LaIrSi (space group P213) | PBEsol + spin-orbit coupling | phonon energy below which half of the resistivity at 77 K lies 7.7 meV
V2C (space group P-3m1) | r2SCAN | phonon energy below which half of the resistivity at 77 K lies 22 meV
SrIr$_{2}$Ge$_{2}$ (space group #139) | PBEsol + spin-orbit coupling | phonon energy below which half of the resistivity at 77 K lies 11 meV
Y5GaSe4 (space group I4/m) | r2SCAN | phonon energy below which half of the resistivity at 77 K lies 15 meV